r2SCAN+rVV10 run on SnPS3 (space group R-3), free-standing 2D crystal, 1-layer slab finished: CBM depth below vacuum = 4.0 eV
HISS run on BaAl2Te4 (space group P4/nbm), (100) surface plane, 4.2 Å thick finished: CBM depth below vacuum = 2.9 eV